strontium indium nitride (Sr₆In₂N) (Fm3̄m, no. 225); DFT (r2SCAN); reflectance dip wavelength: 480 nm; reflectivity at the dip: 38 %
Ti₃Mn₂Pd intermetallic (P4/mmm, no. 123); DFT (r2SCAN); reflectance dip wavelength: 650 nm; reflectivity at the dip: 55 %
Ta₂VMo intermetallic (Fm3̄m, no. 225); DFT (r2SCAN); reflectance dip wavelength: 500 nm; reflectivity at the dip: 48 %
calcium indium oxide (CaIn₅O₈) (F4̄3m, no. 216); DFT (r2SCAN); reflectance dip wavelength: 560 nm; reflectivity at the dip: 3 %
ZrTaTe4 (P-3m1); r2SCAN+rVV10; reflectance dip wavelength: 490 nm; reflectivity at the dip: 26 %
YMgPtAu intermetallic (F4̄3m, no. 216); DFT (r2SCAN); reflectance dip wavelength: 410 nm; reflectivity at the dip: 31 %
MgNbCo₂ intermetallic (P4/mmm, no. 123); DFT (r2SCAN); reflectance dip wavelength: 520 nm; reflectivity at the dip: 49 %
Sm₅Ge₃C (P6₃/mcm, no. 193); DFT (r2SCAN); reflectance dip wavelength: 680 nm; reflectivity at the dip: 40 %
BaScMgPt₂ intermetallic (I4̄m2, no. 119); DFT (r2SCAN); reflectance dip wavelength: 500 nm; reflectivity at the dip: 32 %
ZrCu₂Al₅ intermetallic (I4/mmm, no. 139); DFT (r2SCAN); reflectance dip wavelength: 460 nm; reflectivity at the dip: 54 %
Ca₂MgPt₃ intermetallic (R3̄m, no. 166); DFT (r2SCAN); reflectance dip wavelength: 460 nm; reflectivity at the dip: 44 %
Sn₂TeSe₃ (Pmn2₁, no. 31); r2SCAN+rVV10; reflectance dip wavelength: 480 nm; reflectivity at the dip: 31 %
Hf₅ZrRu₆ intermetallic (Cmmm, no. 65); DFT (r2SCAN); reflectance dip wavelength: 440 nm; reflectivity at the dip: 46 %
Sc₆NiRh₅ intermetallic (Immm, no. 71); DFT (r2SCAN); reflectance dip wavelength: 440 nm; reflectivity at the dip: 28 %
Ti₄Ir₅Al intermetallic (P4/mmm, no. 123); DFT (r2SCAN); reflectance dip wavelength: 670 nm; reflectivity at the dip: 40 %
Th6Mn23-type Y₆Fe₂₃; DFT (r2SCAN); reflectance dip wavelength: 550 nm; reflectivity at the dip: 50 %
CaYSi3 (Cmcm); DFT (r2SCAN); reflectance dip wavelength: 450 nm; reflectivity at the dip: 39 %
cobalt aluminum silicide (Co₃Al₃Si₄) (Im3̄m, no. 229); DFT (r2SCAN); reflectance dip wavelength: 480 nm; reflectivity at the dip: 38 %
Er5Pt2Bi (I4/mcm); DFT (r2SCAN); reflectance dip wavelength: 490 nm; reflectivity at the dip: 37 %
IrZnIn2 (P63/mmc); DFT (r2SCAN); reflectance dip wavelength: 740 nm; reflectivity at the dip: 40 %
Sc₄Ni₃Ir intermetallic (Pmmm, no. 47); DFT (r2SCAN); reflectance dip wavelength: 520 nm; reflectivity at the dip: 33 %
Zr₂VAg intermetallic (P4/mmm, no. 123); DFT (r2SCAN); reflectance dip wavelength: 500 nm; reflectivity at the dip: 49 %
HfMnRu₂ intermetallic (Fm3̄m, no. 225); DFT (r2SCAN); reflectance dip wavelength: 480 nm; reflectivity at the dip: 49 %
Y₃Ru₂ intermetallic (I4/mmm, no. 139); r2SCAN+rVV10; reflectance dip wavelength: 440 nm; reflectivity at the dip: 41 %